Simulation summary

[HSE06] Al2O3 film on the Si(001) substrate, added P atom (bonded to 3 Si at 2.27 to 2.31 Å; 0.7 Å into the Si from the interface) at a Si dangling bond (backed by three Si) with P in place of the Si (charge 0; 0.7 Å into the Si from the interface) in a stack (remark: one small model of the interface): intrinsic-atomic-orbital (IAO) charge of P (ground state) = -0.21 e